crystal & symmetry & case & method & remark & isotropic ²⁹Si hyperfine coupling a [MHz] & axial ²⁹Si hyperfine coupling b (A∥ = a + 2b) [MHz] \\
\hline
Si & - & substitutional Ag impurity ($\mathrm{Ag_{Si}}$), charge +1, spin 1, about Cs symmetry, nucleus: Si with 4 Si at 2.35 to 2.38 Å, 6.75 Å from the atom with the most spin, mean of 2 alike & DD-PBE0 on HSE06 geometries & the ground state is unsure; the isotropic part lacks core polarization & -5.66 & -1.52 \\
4H-SiC & P6$_{3}$mc & H at an interstitial site neighboring vanadium incorporated on the Si sublattice, 4H polytype, charge 0, spin 1, on the quasi-cubic site of Si, about Cs symmetry, nucleus: Si with 4 C at 1.85 to 1.93 Å, 2.76 Å from the atom with the most spin & PBEsol on HSE06 geometries & the isotropic part lacks core polarization & -23.5 & -0.82 \\
beta-Si$_{3}$N$_{4}$ & - & Nb incorporated on the Si sublattice ($\mathrm{Nb_{Si}}$), charge 0, spin 1/2, about Cs symmetry, nucleus: Si with 4 N at 1.73 to 1.75 Å, 4.58 Å from the atom with the most spin & r²SCAN on HSE06 geometries & the isotropic part lacks core polarization & -13.3 & -0.94 \\
zinc blende SiGe & - & Y incorporated on the Si sublattice ($\mathrm{Y_{Si}}$), an ordered alloy, charge 0, spin 1/2, about Cs symmetry, nucleus: Si with 4 Ge at 2.38 to 2.41 Å, 5.28 Å from the atom with the most spin, mean of 2 alike & HSE06 & sensitive to the k-mesh; the isotropic part lacks core polarization & -4.90 & -0.52 \\